r2SCAN predicts that wurtzite MgS (P63mc) (remark: signs depend on the cell's orientation) has a second-harmonic generation coefficient d31 of -0.60 pm/V and a second-harmonic generation coefficient d33 of -0.46 pm/V.
r²SCAN+rVV10 gives HfS3 on BiOI an interfacial dipole of -0.002 eV.
r²SCAN + SOC gives Y2MnNi3P4 (P-4m2) a m_orb(Mn) for M ∥ c of 0.007 Bohr magnetons and a μ_orb of Mn (spins ∥ a) of 0.021 Bohr magnetons.
HSE06 + SOC predicts that CuZn2InSe4 (I-42m) has an intrinsic Seebeck coefficient at 900 K with DOS scattering of -760 uV/K.